First-principles data

Formula & Space group & System & Method & Theoretical VBM–CBM gap [eV] \\
\hline
ZrMo3Ge2 & I4mm & on the lattice of ZrTi3Ge2 & r²SCAN+SOC & 0.00 \\